Relaxed structures from a DFT study of these cases:
- C on Ga's site with added H near the interface of Al2O3 on GaN(0001)
- C on Ga's site near the interface of Al2O3 on GaN(0001)

They can include metastable forms and reference structures, such as a clean host or a free molecule. Learned potentials proposed many of the starting structures, and made any amorphous part.

A periodic cell (Al52CGa74H4N75O79, charge -1), relaxed in r2SCAN:
285
Lattice="11.4785 0 0 -0.4415 11.47 0 -0.3313 -0.3754 23.6772" pbc="T T T"
N 7.865 5.505 0.035
N 0.794 10.095 0.024
N 8.74 2.466 0.097
N 2.529 4.017 0.072
N 10.956 4.797 0.113
N 6.964 8.559 0.14
N 6.54 0.18 0.213
N 0.337 1.7 0.169
N 4.753 6.271 0.161
N 1.686 7.071 0.245
N 3.909 9.371 0.18
N 10.049 7.84 0.284
N 9.152 10.895 0.271
Ga 5.163 1.492 0.667
Ga 2.16 2.204 0.688
Ga 7.357 3.745 0.674
Ga 4.315 4.476 0.75
Ga 2.549 10.637 0.732
Ga 8.298 0.742 0.839
Ga 10.474 3.02 0.758
Ga 1.225 5.25 0.797
Ga 9.58 6.011 0.8
Ga 6.558 6.757 0.771
Ga 3.486 7.579 0.81
Ga 0.345 8.367 0.828
Ga 5.674 9.838 0.818
Ga 10.965 11.35 0.78
Ga 8.684 9.089 0.875
N 5.191 1.455 2.647
N 2.117 2.218 2.646
N 10.499 2.991 2.701
N 7.399 3.74 2.669
N 4.311 4.5 2.708
N 1.23 5.274 2.737
N 9.616 6.026 2.749
N 6.534 6.796 2.727
N 3.443 7.568 2.742
N 5.655 9.866 2.747
N 2.548 10.636 2.686
N 10.951 11.394 2.713
N 8.284 0.707 2.758
N 0.359 8.344 2.765
N 8.723 9.096 2.79
Ga 3.436 0.953 3.33
Ga 0.357 1.72 3.338
Ga 5.644 3.222 3.336
Ga 6.508 0.197 3.37
Ga 8.731 2.492 3.372
Ga 2.553 3.984 3.359
Ga 10.944 4.758 3.389
Ga 7.843 5.507 3.362
Ga 4.768 6.281 3.359
Ga 1.683 7.051 3.379
Ga 10.055 7.815 3.376
Ga 6.957 8.581 3.406
Ga 3.875 9.367 3.36
Ga 0.801 10.146 3.38
Ga 9.173 10.896 3.379
N 6.51 0.19 5.31
N 3.424 0.96 5.268
N 0.356 1.731 5.268
N 8.746 2.476 5.322
N 5.648 3.232 5.29
N 2.545 4.001 5.315
N 10.947 4.764 5.339
N 7.859 5.526 5.312
N 4.766 6.295 5.31
N 1.671 7.056 5.34
N 10.069 7.823 5.34
N 6.97 8.593 5.343
N 3.875 9.353 5.291
N 0.785 10.144 5.313
N 9.162 10.883 5.301
Ga 0.36 8.366 5.845
Ga 4.32 4.504 5.932
Ga 11.365 -0.039 5.982
Ga 8.287 0.682 5.976
Ga 5.175 1.451 5.962
Ga 2.102 2.203 5.967
Ga 10.518 2.963 5.996
Ga 7.412 3.739 5.955
Ga 1.228 5.266 5.989
Ga 9.62 6.033 5.968
Ga 6.538 6.804 5.953
Ga 3.448 7.584 5.95
Ga 8.745 9.117 5.971
Ga 5.627 9.879 5.968
Ga 2.56 10.649 5.985
N 11.179 0.124 7.805
N 2.675 10.648 7.841
N 8.23 0.683 7.918
N 5.155 1.478 7.898
N 2.091 2.207 7.922
N 10.512 3.018 7.945
N 7.418 3.752 7.901
N 4.316 4.521 7.874
N 9.621 6.054 7.921
N 6.557 6.818 7.896
N 3.446 7.572 7.899
N 0.403 8.325 7.945
N 8.775 9.102 7.92
N 5.657 9.87 7.908
N 1.225 5.272 7.962
C 0.578 9.497 8.4
Ga 8.747 2.446 8.527
Ga 5.637 3.232 8.505
Ga 2.579 3.954 8.545
Ga 4.792 6.301 8.493
Ga 6.983 8.63 8.521
Ga 3.85 9.392 8.541
Ga 6.474 0.212 8.551
Ga 3.378 0.88 8.573
Ga 0.341 1.649 8.61
Ga 10.907 4.768 8.597
Ga 7.846 5.523 8.56
Ga 1.787 6.983 8.638
Ga 9.204 10.919 8.57
Ga 9.961 7.789 8.652
N 5.635 3.251 10.434
N 4.789 6.318 10.416
N 6.479 0.247 10.508
N 3.394 0.907 10.542
N 8.742 2.45 10.473
N 2.605 3.959 10.51
N 7.822 5.526 10.522
N 7.006 8.658 10.455
N 3.87 9.366 10.487
N 9.217 10.887 10.525
N 0.348 1.623 10.621
N 10.881 4.739 10.571
N 1.709 7.001 10.582
N 10.078 7.74 10.566
N 0.817 9.946 10.811
Ga 7.396 3.707 11.046
Ga 1.23 5.189 11.024
Ga 10.482 2.904 11.13
Ga 4.381 4.551 11.067
Ga 6.522 6.866 11.074
Ga 3.504 7.594 11.101
Ga 8.785 9.125 11.107
Ga 5.638 9.918 11.054
Ga 8.281 0.664 11.165
Ga 5.13 1.513 11.165
Ga 2.119 2.184 11.202
Ga 2.515 10.585 11.205
Ga 9.538 6.004 11.29
Ga 0.36 8.23 11.312
Ga -0.478 11.228 11.276
H 8.293 0.639 12.703
O 6.599 7.368 12.845
O 4.791 1.959 12.945
O 7.325 3.38 12.88
O 4.776 4.782 12.912
O 1.107 5.024 12.857
O 3.888 7.492 12.904
O 9.08 8.967 12.938
O 5.365 9.968 12.882
O 1.834 2.453 13.055
O 10.394 2.998 13.083
O 9.035 6.122 13.144
O 2.585 10.872 13.136
O 0.202 7.834 13.226
O -0.311 10.779 13.173
Al 5.611 3.32 13.735
Al 8.157 7.67 13.674
Al 0.506 3.576 13.79
Al 5.31 8.356 13.808
Al 8.733 2.891 13.88
Al 4.023 6.047 13.932
Al 4.196 10.857 13.927
Al 0.83 6.366 13.965
Al 10.578 9.235 14.073
Al 1.136 11.167 14.306
Al 2.843 2.425 14.535
O 8.65 1.323 14.759
O -0.306 5.228 14.838
O 2.425 6.197 14.78
Al 9.331 5.723 14.92
O 6.969 8.604 14.867
O 5.517 0.461 15.007
O 4.111 3.636 15.001
O 4.268 9.396 14.978
O 5.087 6.834 15.073
O 9.621 7.608 15.121
O 0.428 0.807 15.202
O 6.635 2.973 15.23
O 8.971 4.001 15.192
O 3.019 0.802 15.28
O 0.729 9.656 15.251
O 9.443 10.235 15.257
Al 10.157 0.496 15.357
O 1.349 3.175 15.374
Al 7.01 1.166 15.582
O 7.527 5.925 15.671
Al 7.954 9.63 15.958
Al 6.5 7.304 16.134
Al 7.457 4.207 16.296
Al 4.478 0.851 16.494
Al 2.415 6.492 16.524
Al 0.626 1.974 16.64
Al -0.164 5.044 16.631
O 7.227 11.08 16.559
Al 4.346 3.976 16.731
Al 4.068 9.155 16.664
O 10.32 1.423 16.849
O 0.748 6.461 16.93
O 2.577 8.219 16.863
Al 0.983 9.133 16.898
O 9.73 5.816 16.981
Al 9.619 7.604 17.02
O 7.966 8.265 17.105
O 6.135 1.441 17.202
O 3.817 2.388 17.297
O 5.923 4.526 17.381
O 3.238 5.226 17.432
O 5.323 8.05 17.354
O 10.78 8.887 17.442
O -0.036 3.54 17.521
O 3.969 10.755 17.457
O 8.496 3.812 17.784
Al 9.561 2.455 18.024
Al 7.134 0.37 18.072
O 1.5 1.412 18.143
O 1.561 9.874 18.485
Al 9.06 5.355 18.701
O 8.483 1.185 18.756
Al 3.298 2.332 18.98
O 9.7 7.228 19.017
Al 5.069 7.68 19.067
Al 10.264 9.294 19.119
Al 1.523 -0.01 19.218
Al 5.893 4.643 19.205
O 5.899 10.797 19.25
O 8.676 10.121 19.347
O -0.636 11.016 19.311
Al 0.305 3.46 19.391
O 2.128 3.688 19.354
Al 2.927 5.327 19.376
O 4.649 6.016 19.435
O 3.746 8.817 19.425
Al 4.084 10.659 19.353
O 10.551 2.193 19.513
O 10.704 4.956 19.468
O 1.677 6.65 19.469
O 3.396 0.613 19.603
Al 9.851 0.496 19.671
O 4.806 3.281 19.681
O 7.535 5.214 19.709
Al 1.943 8.453 19.65
Al -0.191 6.668 19.814
O 6.499 8.094 19.935
Al 7.107 9.688 19.857
O 0.118 8.508 20.081
O 1.577 -0.27 21.137
O 6.729 2.091 21.335
O 0.534 3.616 21.314
O 3.043 5.143 21.304
O 3.978 10.628 21.32
O 9.313 0.629 21.405
O 3.399 2.294 21.546
O 5.808 4.779 21.532
O 2.041 8.66 21.469
Al 5.239 2.947 21.558
O 8.961 3.863 21.576
O 10.793 6.326 21.559
O 7.235 9.763 21.627
Al 3.167 0.465 21.672
Al 7.604 5.137 21.653
O 8.025 6.926 21.722
O 4.829 7.648 21.737
O 10.02 9.267 21.729
Al 0.474 9.597 21.759
Al 8.345 2.137 21.889
Al 2.233 3.65 21.865
Al 10.608 4.526 21.906
Al 6.632 8.072 21.884
Al 4.479 5.902 21.978
Al 3.667 9.011 22.006
Al 9.632 7.53 22.137
Al 8.757 10.481 22.134
H -0.016 1.308 22.825
H 6.241 -0.224 22.869
H 1.349 6.721 22.902
N 3.095 0.52 23.638
N 5.262 2.874 23.64

A periodic cell (Al52CGa74H4N75O79, charge +1), relaxed in r2SCAN:
285
Lattice="11.4785 0 0 -0.4415 11.47 0 -0.3313 -0.3754 23.6772" pbc="T T T"
N 0.802 10.096 0.046
N 8.752 2.464 0.128
N 2.529 4.015 0.097
N 7.871 5.505 0.053
N 6.552 0.182 0.242
N 0.343 1.696 0.21
N 10.962 4.793 0.152
N 4.752 6.273 0.18
N 6.974 8.56 0.162
N 3.912 9.371 0.191
N 1.688 7.07 0.266
N 10.052 7.838 0.303
N 9.164 10.895 0.295
Ga 5.17 1.494 0.676
Ga 2.165 2.203 0.717
Ga 7.363 3.746 0.684
Ga 2.556 10.638 0.744
Ga 10.484 3.014 0.794
Ga 4.319 4.475 0.762
Ga 1.233 5.255 0.826
Ga 9.582 6.013 0.823
Ga 6.562 6.756 0.779
Ga 3.485 7.582 0.828
Ga 0.348 8.366 0.84
Ga 5.678 9.836 0.826
Ga 10.974 11.344 0.806
Ga 8.313 0.738 0.867
Ga 8.694 9.091 0.9
N 5.201 1.456 2.67
N 2.112 2.216 2.696
N 7.41 3.74 2.691
N 4.31 4.5 2.728
N 6.535 6.796 2.744
N 2.557 10.64 2.708
N 8.307 0.697 2.801
N 10.517 2.977 2.754
N 1.232 5.286 2.776
N 9.624 6.03 2.784
N 3.434 7.574 2.772
N 0.36 8.347 2.782
N 8.737 9.1 2.834
N 5.661 9.867 2.765
N 10.964 11.382 2.755
Ga 3.447 0.954 3.345
Ga 5.65 3.229 3.338
Ga 6.519 0.195 3.372
Ga 0.362 1.693 3.388
Ga 8.735 2.494 3.387
Ga 2.552 3.992 3.376
Ga 10.95 4.756 3.41
Ga 7.846 5.511 3.373
Ga 4.764 6.285 3.364
Ga 1.671 7.07 3.422
Ga 10.075 7.818 3.417
Ga 6.96 8.577 3.409
Ga 3.881 9.372 3.372
Ga 0.82 10.128 3.391
Ga 9.199 10.892 3.423
N 6.536 0.192 5.325
N 3.441 0.968 5.297
N 8.751 2.476 5.349
N 5.654 3.247 5.302
N 2.529 4.009 5.343
N 7.859 5.532 5.333
N 4.752 6.304 5.322
N 3.881 9.368 5.316
N 0.83 10.127 5.332
N 0.352 1.655 5.381
N 10.947 4.744 5.374
N 1.638 7.092 5.401
N 10.091 7.83 5.396
N 6.969 8.593 5.355
N 9.219 10.88 5.399
Ga 5.202 1.466 5.947
Ga 4.316 4.512 5.931
Ga 8.303 0.687 5.97
Ga 2.117 2.213 5.978
Ga 10.519 2.95 6.003
Ga 7.415 3.749 5.963
Ga 1.219 5.293 6.01
Ga 9.621 6.031 5.978
Ga 6.525 6.803 5.956
Ga 3.435 7.594 5.955
Ga 0.355 8.417 6.023
Ga 8.732 9.089 5.985
Ga 5.637 9.883 5.962
Ga 2.583 10.659 6.005
Ga -0.475 11.323 6.027
N 8.328 0.66 7.929
N 5.202 1.484 7.891
N 2.087 2.221 7.939
N 7.431 3.748 7.919
N 4.301 4.526 7.877
N 9.628 6.036 7.937
N 6.522 6.813 7.905
N 3.402 7.605 7.904
N 8.725 9.073 7.939
N 5.636 9.894 7.909
N 2.574 10.676 7.892
N 10.552 2.887 7.971
N 1.19 5.357 7.988
N 0.328 8.678 8.117
N -0.344 11.057 8.13
Ga 3.428 0.926 8.535
Ga 5.632 3.253 8.511
Ga 2.553 4.018 8.539
Ga 4.739 6.317 8.493
Ga 6.927 8.613 8.53
Ga 3.824 9.416 8.504
Ga 6.502 0.212 8.557
Ga 8.744 2.448 8.562
Ga 10.909 4.733 8.597
Ga 7.833 5.538 8.569
Ga 1.674 7.166 8.626
Ga 9.992 7.802 8.631
Ga 9.137 10.825 8.617
Ga 0.405 1.599 8.668
C 0.361 9.963 8.755
N 0.619 10.017 10.159
N 5.6 3.263 10.442
N 4.739 6.336 10.414
N 6.441 0.266 10.509
N 3.364 0.95 10.499
N 8.716 2.453 10.496
N 2.573 3.996 10.494
N 7.782 5.541 10.529
N 6.93 8.675 10.46
N 3.799 9.38 10.451
N 9.145 10.88 10.538
N 0.318 1.626 10.627
N 10.851 4.745 10.567
N 1.662 7.059 10.58
N 10.005 7.753 10.557
Ga 1.2 5.226 11.011
Ga 7.364 3.723 11.054
Ga 4.35 4.572 11.076
Ga 6.468 6.872 11.082
Ga 3.465 7.608 11.104
Ga 8.698 9.108 11.129
Ga 5.575 9.942 11.073
Ga 2.507 10.639 11.066
Ga 8.222 0.682 11.2
Ga 5.099 1.537 11.176
Ga 2.102 2.229 11.175
Ga 10.45 2.93 11.157
Ga 0.269 8.216 11.228
Ga -0.575 11.279 11.215
Ga 9.498 6.004 11.3
H 8.269 0.592 12.729
O 1.106 5.013 12.835
O 6.535 7.39 12.841
O 7.293 3.352 12.87
O 4.768 4.8 12.911
O 3.848 7.527 12.896
O 9.028 8.926 12.931
O 5.265 10.031 12.879
O -0.212 10.571 12.919
O 4.687 1.978 12.961
O 1.823 2.438 12.995
O 2.486 10.797 12.958
O 10.391 2.999 13.081
O 9.004 6.114 13.144
O 0.194 7.812 13.123
Al 8.087 7.641 13.68
Al 5.595 3.327 13.754
Al 0.529 3.561 13.791
Al 5.252 8.426 13.817
Al 8.716 2.909 13.887
Al 4.021 6.084 13.919
Al 0.836 6.359 13.936
Al 4.067 10.949 13.952
Al 10.538 9.133 14.059
Al 1.101 11.077 14.204
Al 2.924 2.348 14.408
O 8.662 1.332 14.735
O -0.278 5.212 14.833
O 2.42 6.193 14.759
Al 9.345 5.735 14.925
O 6.939 8.635 14.852
O 5.563 0.476 14.988
O 4.13 3.592 14.978
O 4.194 9.454 14.969
O 0.414 0.743 15.064
O 3.112 0.65 15.078
O 5.056 6.886 15.07
O 9.658 7.621 15.094
O 6.66 2.978 15.218
O 8.97 4.021 15.18
O 0.684 9.587 15.176
O 9.439 10.24 15.164
Al 10.148 0.493 15.34
O 1.422 3.077 15.316
Al 7.044 1.173 15.582
O 7.515 5.955 15.629
Al 7.964 9.642 15.924
Al 6.487 7.329 16.129
Al 7.46 4.225 16.285
Al 4.547 0.832 16.493
Al 2.419 6.496 16.507
Al 0.662 1.959 16.586
Al -0.161 5.079 16.644
O 7.285 11.101 16.551
Al 4.336 3.958 16.707
Al 4.06 9.169 16.663
O 10.371 1.435 16.8
O 2.581 8.222 16.832
O 9.718 5.828 16.94
O 0.735 6.524 16.889
Al 0.964 9.091 16.859
Al 9.617 7.614 17.033
O 7.968 8.275 17.066
O 6.174 1.438 17.201
O 3.826 2.346 17.247
O 5.918 4.524 17.354
O 3.221 5.207 17.403
O 5.324 8.072 17.352
O 10.754 8.925 17.417
O 0.012 3.548 17.476
O 3.987 10.764 17.462
O 8.519 3.813 17.761
Al 9.604 2.461 17.993
Al 7.176 0.37 18.076
O 1.538 1.361 18.056
O 1.548 9.85 18.451
O 8.531 1.195 18.734
Al 9.06 5.355 18.69
Al 3.308 2.315 18.941
O 9.696 7.222 18.983
Al 5.071 7.687 19.068
Al 10.279 9.326 19.107
Al 1.543 -0.022 19.185
Al 5.892 4.64 19.184
O 2.141 3.667 19.333
O 5.921 10.81 19.254
O -0.621 11.035 19.307
Al 0.32 3.487 19.379
O 10.723 4.971 19.409
Al 2.932 5.318 19.374
O 4.65 6.015 19.408
O 3.746 8.826 19.425
O 8.688 10.129 19.362
Al 4.105 10.665 19.367
O 10.594 2.203 19.484
O 1.678 6.644 19.453
O 3.396 0.611 19.599
Al 1.94 8.452 19.643
Al 9.877 0.519 19.686
O 4.81 3.271 19.657
O 7.536 5.203 19.7
Al -0.197 6.672 19.81
O 6.498 8.104 19.942
Al 7.12 9.695 19.875
O 0.109 8.506 20.07
O 1.586 -0.276 21.135
O 0.543 3.645 21.312
O 3.051 5.135 21.302
O 3.983 10.631 21.33
O 9.332 0.64 21.418
O 6.74 2.098 21.354
O 5.807 4.777 21.538
O 2.037 8.654 21.469
O 3.413 2.295 21.566
Al 5.242 2.947 21.554
O 8.974 3.864 21.591
Al 7.606 5.134 21.648
O 10.777 6.315 21.552
O 7.249 9.764 21.645
Al 3.167 0.467 21.679
O 8.024 6.923 21.73
O 4.832 7.646 21.749
O 10.035 9.267 21.753
Al 0.48 9.601 21.769
Al 8.354 2.141 21.913
Al 2.239 3.649 21.882
Al 10.616 4.523 21.946
Al 6.635 8.074 21.895
Al 4.48 5.9 21.993
Al 3.664 9.008 22.01
Al 8.773 10.485 22.15
Al 9.632 7.529 22.15
H 6.263 -0.219 22.898
H -0.011 1.303 22.865
H 1.353 6.716 22.922
N 3.098 0.523 23.66
N 5.269 2.876 23.662

A periodic cell (Al52CGa74H4N75O79, charge +2, net moment 1 μB), relaxed in r2SCAN:
285
Lattice="11.4785 0 0 -0.4415 11.47 0 -0.3313 -0.3754 23.6772" pbc="T T T"
N 0.802 10.096 0.049
N 8.75 2.465 0.128
N 2.528 4.016 0.094
N 7.869 5.505 0.054
N 6.552 0.182 0.239
N 0.342 1.695 0.207
N 10.96 4.792 0.151
N 4.752 6.271 0.179
N 6.974 8.558 0.162
N 3.912 9.37 0.192
N 1.686 7.069 0.264
N 10.051 7.837 0.305
N 9.163 10.894 0.297
Ga 5.171 1.495 0.665
Ga 2.163 2.205 0.706
Ga 7.362 3.746 0.677
Ga 2.556 10.637 0.735
Ga 10.483 3.014 0.786
Ga 4.318 4.474 0.755
Ga 1.231 5.254 0.818
Ga 9.58 6.012 0.818
Ga 6.561 6.755 0.773
Ga 3.484 7.579 0.818
Ga 0.347 8.364 0.835
Ga 5.68 9.836 0.816
Ga 10.973 11.344 0.799
Ga 8.312 0.738 0.86
Ga 8.693 9.09 0.895
N 5.205 1.457 2.665
N 2.11 2.218 2.692
N 7.411 3.74 2.69
N 4.31 4.499 2.727
N 6.535 6.794 2.743
N 2.559 10.64 2.711
N 8.308 0.697 2.799
N 10.518 2.976 2.752
N 1.232 5.285 2.774
N 9.624 6.029 2.783
N 3.434 7.57 2.768
N 0.36 8.345 2.783
N 8.738 9.099 2.834
N 5.665 9.866 2.761
N 10.964 11.382 2.756
Ga 3.451 0.963 3.317
Ga 5.653 3.232 3.327
Ga 3.889 9.364 3.345
Ga 6.521 0.196 3.359
Ga 0.362 1.694 3.378
Ga 8.736 2.495 3.378
Ga 2.552 3.993 3.367
Ga 10.949 4.755 3.403
Ga 7.847 5.51 3.365
Ga 4.765 6.282 3.355
Ga 1.671 7.066 3.412
Ga 10.074 7.814 3.406
Ga 6.963 8.574 3.399
Ga 0.816 10.126 3.372
Ga 9.197 10.89 3.411
N 6.538 0.192 5.321
N 3.447 0.98 5.283
N 8.753 2.475 5.346
N 5.656 3.249 5.298
N 2.529 4.008 5.341
N 7.859 5.532 5.33
N 4.752 6.304 5.32
N 3.892 9.36 5.303
N 0.834 10.126 5.336
N 0.353 1.653 5.381
N 10.948 4.742 5.372
N 1.639 7.091 5.401
N 10.091 7.827 5.392
N 6.972 8.59 5.352
N 9.22 10.877 5.396
Ga 5.212 1.473 5.928
Ga 4.316 4.511 5.922
Ga 6.526 6.799 5.949
Ga 3.434 7.585 5.944
Ga 5.649 9.88 5.942
Ga 2.596 10.662 5.886
Ga 8.306 0.689 5.958
Ga 2.114 2.218 5.968
Ga 10.519 2.949 5.998
Ga 7.419 3.749 5.954
Ga 1.217 5.29 6.005
Ga 9.621 6.027 5.97
Ga 0.349 8.406 6.01
Ga 8.734 9.086 5.976
Ga -0.482 11.326 6.011
N 2.796 10.745 7.802
N 8.327 0.661 7.921
N 5.21 1.483 7.882
N 2.08 2.221 7.938
N 7.433 3.744 7.913
N 4.297 4.521 7.872
N 9.624 6.028 7.932
N 6.519 6.811 7.901
N 3.394 7.598 7.902
N 8.73 9.073 7.935
N 5.64 9.895 7.899
N 10.554 2.884 7.971
N 1.186 5.355 7.987
N 0.326 8.679 8.118
N -0.323 11.046 8.131
Ga 5.64 3.266 8.508
Ga 2.548 4.028 8.543
Ga 4.742 6.305 8.494
Ga 6.937 8.602 8.529
Ga 3.886 9.35 8.531
Ga 6.513 0.213 8.555
Ga 3.453 1.021 8.569
Ga 8.746 2.449 8.562
Ga 10.906 4.73 8.601
Ga 7.83 5.534 8.569
Ga 1.667 7.152 8.636
Ga 9.974 7.782 8.635
Ga 9.119 10.826 8.619
Ga 0.397 1.609 8.684
C 0.271 9.929 8.79
N 0.591 10.003 10.148
N 5.603 3.263 10.433
N 4.74 6.334 10.414
N 6.448 0.26 10.498
N 3.365 0.951 10.504
N 8.718 2.449 10.495
N 2.573 3.993 10.496
N 7.782 5.54 10.527
N 6.933 8.674 10.456
N 3.798 9.376 10.454
N 9.152 10.879 10.533
N 0.323 1.627 10.638
N 10.85 4.743 10.568
N 1.662 7.055 10.584
N 10.005 7.749 10.556
Ga 1.197 5.22 11.021
Ga 7.366 3.723 11.057
Ga 4.353 4.568 11.083
Ga 6.47 6.869 11.089
Ga 3.462 7.596 11.115
Ga 8.701 9.106 11.135
Ga 5.591 9.941 11.085
Ga 2.544 10.648 11.105
Ga 8.227 0.682 11.203
Ga 5.125 1.537 11.178
Ga 2.103 2.236 11.202
Ga 10.448 2.932 11.169
Ga 0.264 8.199 11.248
Ga -0.577 11.286 11.233
Ga 9.495 6 11.31
H 8.264 0.564 12.728
O 1.101 5.015 12.839
O 6.539 7.401 12.839
O 4.726 1.946 12.946
O 7.293 3.347 12.867
O 4.767 4.791 12.914
O 3.851 7.529 12.898
O 9.032 8.927 12.931
O 5.259 10.04 12.878
O -0.207 10.573 12.922
O 1.824 2.446 13.016
O 2.487 10.797 12.967
O 10.385 3.001 13.085
O 9.003 6.114 13.145
O 0.196 7.81 13.13
Al 8.089 7.644 13.691
Al 5.592 3.308 13.758
Al 0.512 3.574 13.808
Al 5.253 8.433 13.828
Al 8.707 2.911 13.898
Al 4.027 6.084 13.921
Al 0.839 6.359 13.951
Al 4.07 10.967 13.965
Al 10.536 9.133 14.075
Al 1.098 11.08 14.225
Al 2.882 2.353 14.462
O 8.659 1.33 14.731
O -0.278 5.205 14.836
O 2.428 6.187 14.758
Al 9.344 5.736 14.934
O 6.938 8.642 14.853
O 5.56 0.485 15.005
O 4.127 3.572 14.98
O 4.196 9.464 14.971
O 3.103 0.645 15.078
O 0.408 0.745 15.077
O 5.06 6.892 15.068
O 9.653 7.625 15.092
O 6.665 2.979 15.216
O 8.97 4.024 15.185
O 0.677 9.582 15.178
O 9.434 10.243 15.166
O 1.402 3.083 15.333
Al 10.141 0.496 15.35
Al 7.046 1.176 15.594
O 7.515 5.96 15.626
Al 7.96 9.648 15.932
Al 6.488 7.334 16.134
Al 7.457 4.23 16.289
Al 4.553 0.835 16.511
Al 2.425 6.5 16.507
Al 0.644 1.966 16.609
O 7.286 11.109 16.559
Al 4.333 3.956 16.711
Al -0.159 5.087 16.652
Al 4.061 9.175 16.667
O 10.356 1.447 16.806
O 2.586 8.225 16.828
O 9.719 5.832 16.939
O 0.734 6.544 16.864
Al 0.96 9.077 16.863
Al 9.611 7.617 17.042
O 7.962 8.277 17.067
O 6.176 1.448 17.212
O 3.818 2.345 17.248
O 5.914 4.527 17.35
O 3.215 5.204 17.4
O 5.322 8.074 17.353
O 10.747 8.928 17.418
O 0.016 3.558 17.486
O 3.988 10.767 17.469
O 8.513 3.821 17.764
Al 9.587 2.464 18.007
Al 7.173 0.374 18.088
O 1.534 1.365 18.065
O 1.544 9.845 18.451
O 8.523 1.199 18.75
Al 9.056 5.359 18.695
Al 3.301 2.315 18.946
O 9.692 7.221 18.984
Al 5.069 7.688 19.069
Al 10.279 9.332 19.108
Al 1.542 -0.025 19.187
Al 5.888 4.641 19.183
O 2.138 3.669 19.341
O 5.919 10.809 19.259
O -0.623 11.039 19.308
Al 0.317 3.49 19.385
O 10.717 4.974 19.416
Al 2.927 5.321 19.376
O 4.645 6.015 19.408
O 1.67 6.645 19.445
O 3.743 8.825 19.43
O 8.687 10.131 19.366
Al 4.105 10.664 19.375
O 10.589 2.207 19.488
O 3.393 0.61 19.602
Al 1.938 8.451 19.645
Al 9.876 0.521 19.692
O 4.807 3.271 19.654
O 7.531 5.205 19.701
Al -0.202 6.675 19.815
O 6.498 8.102 19.943
Al 7.119 9.694 19.876
O 0.105 8.508 20.073
O 1.585 -0.28 21.138
O 0.538 3.644 21.315
O 3.046 5.141 21.303
O 3.981 10.63 21.333
O 9.333 0.641 21.424
O 6.736 2.093 21.356
Al 5.24 2.946 21.547
O 5.804 4.775 21.537
O 2.034 8.649 21.472
O 3.412 2.296 21.566
O 8.969 3.864 21.591
Al 7.603 5.134 21.644
O 10.777 6.317 21.557
O 7.248 9.762 21.648
Al 3.165 0.467 21.675
O 8.023 6.921 21.732
O 4.832 7.645 21.751
O 10.035 9.267 21.76
Al 0.477 9.598 21.767
Al 8.352 2.14 21.91
Al 2.237 3.65 21.875
Al 10.611 4.524 21.942
Al 6.635 8.072 21.892
Al 4.478 5.899 21.989
Al 3.663 9.006 22.007
Al 8.771 10.484 22.149
Al 9.63 7.529 22.151
H 6.264 -0.219 22.894
H -0.015 1.301 22.862
H 1.35 6.716 22.92
N 3.098 0.524 23.661
N 5.268 2.877 23.663
